Calculated properties

LuHBr2 in P63/mmc by rev-vdW-DF2 => average volume per atom 20.9 Å³ per atom
Ti2Co2Ni2GaAl in P-4m2 by SevenNet-0 (machine-learned potential) => average volume per atom 12.6 Å³ per atom